Calculated properties

When the reaction Ru(acac)2(CO)2 → Ru(acac)2(CO)* + CO* (Ru(acac)2(CO)2 = bis(acetylacetonato)dicarbonylruthenium) at a full inhibitor layer of aniline (bound by aniline → C6H6N* + ½ H2; 1.9 per nm²) on bare Ru(0001) (1.57 nm² cell) is calculated with r2SCAN+rVV10, the reacting Ru-C distance at the transition state (shorter of two) is 2.59 Å, the longer reacting Ru-C distance at the transition state is 2.73 Å and the transition-state Ru–Ru distance between the reacting atoms is 2.84 Å.